First-principles data

1. dissociation SiHCl3* → SiHCl2* + Cl* on the mixed Ru/Si-terminated RuSi(110) surface (CsCl structure) precovered with 2.1 tmm per nm², 0.97 nm² cell, tmm: trimethylenemethane: rev-vdW-DF2 Si-Cl distance in the transition state (breaking bond) 2.22 Å, magnitude of the transition state's imaginary frequency (rigid slab) 87 cm-1, net Bader charge on the adsorbate in the transition state -0.29 e, zero-point correction to the forward barrier -0.02 eV
2. elementary step Si2Cl6* → SiCl2SiCl3* + Cl* on the Cl-precovered (7.8 per nm²) Si-terminated NiSi2(111) surface, 1.15 nm² cell: rev-vdW-DF2 (remark: the surface itself rearranges; the layer rearranges into a higher form than its reference, and a lower one may exist; the saddle is mainly another motion than the bond's breaking) Si-Cl distance in the transition state (breaking bond) 3.36 Å, magnitude of the transition state's imaginary frequency (rigid slab) 30 cm-1, net Bader charge on the adsorbate in the transition state -0.65 e, zero-point correction to the forward barrier -0.03 eV
3. the reaction SiHCl3* → SiHCl2* + Cl* on Si-terminated IrSi(011) (axes b < a < c) precovered with 7.6 Si per nm², 1.57 nm² cell: rev-vdW-DF2 (remark: the saddle is mainly another motion than the bond's breaking) Si-Cl distance in the transition state (breaking bond) 2.11 Å, magnitude of the transition state's imaginary frequency (rigid slab) 83 cm-1, net Bader charge on the adsorbate in the transition state -0.26 e, zero-point correction to the forward barrier -0.01 eV
4. surface reaction SiH3Cl* → SiH3* + Cl* over NiSi(111) (Ni/Si termination) at an iPr-dad coverage of 0.6 per nm², 1.54 nm² cell, iPr-dad: 1,4-diisopropyl-1,4-diazabutadiene: rev-vdW-DF2 (remark: the saddle is mainly another motion than the bond's breaking; further bonds break past the saddle) Si-Cl distance in the transition state (breaking bond) 2.12 Å, magnitude of the transition state's imaginary frequency (rigid slab) 35 cm-1, net Bader charge on the adsorbate in the transition state -0.10 e, zero-point correction to the forward barrier -0.01 eV